Within r²SCAN-D4//rev-vdW-DF2, solid Ga(Me)3 (molecular crystal in the C2/c structure, primitive cell of 8 formula units) (remark: the same calculation in rev-vdW-DF2 missed its lab check on differences between like compounds; melting and decomposition are ignored; this method overstates metal-organics' vapor pressures, on average over tenfold; a very soft mode may overstate the entropy and pressure) is found to have a log10 VP (Pa, -125 °C) of -4.3, a log10 VP (Pa, -75 °C) of 0.5, a log10 VP (Pa, -25 °C) of 3.2, a log10 VP (Pa, 25 °C) of 5.0 and an equilibrium sublimation temperature at p = 1 Torr of 225 K.
Within PBE0-D4//rev-vdW-DF2, solid Fe(CO)5 (molecular crystal, space group C2/c, 2 formula units per primitive cell) (remark: the same calculation in rev-vdW-DF2 missed its lab check on differences between like compounds; melting and decomposition are ignored; this method overstates metal-organics' vapor pressures, on average over tenfold) is found to have a log10 VP (Pa, -100 °C) of -2.4, a log10 VP (Pa, -50 °C) of 1.4, a log10 VP (Pa, 0 °C) of 3.8, a log10 VP (Pa, 25 °C) of 4.7 and an equilibrium sublimation temperature at p = 1 Torr of 236 K.
solid Sn(dmae)2 (molecular crystal, space group Aea2, 2 formula units per primitive cell) was studied in rev-vdW-DF2 (remark: this method missed its lab check on differences between like compounds; melting and decomposition are ignored; this method overstates metal-organics' vapor pressures, on average over tenfold; this functional's sublimation energies depend on the pseudopotentials), where its log10 VP (Pa, 25 °C) equals -1.1, its log10 VP (Pa, 50 °C) equals 0.1, its log10 VP (Pa, 100 °C) equals 2.1, its log10 VP (Pa, 150 °C) equals 3.6 and its equilibrium sublimation temperature at p = 1 Torr equals 373 K.
Within r²SCAN-D4//rev-vdW-DF2, Co(C5H5)2(s) (molecular crystal, sp. gr. P21/c, Z(primitive) = 2, assumed isotypic with the Fe analogue) (remark: the same calculation in rev-vdW-DF2 missed its lab check on differences between like compounds; melting and decomposition are ignored; this method overstates metal-organics' vapor pressures, on average over tenfold; the crystal's vibrations may need more k-points) is found to have a log10 VP (Pa, 0 °C) of 1.2, a log10 VP (Pa, 25 °C) of 2.3, a log10 VP (Pa, 50 °C) of 3.2, a log10 VP (Pa, 100 °C) of 4.7 and an equilibrium sublimation temperature at p = 1 Torr of 294 K.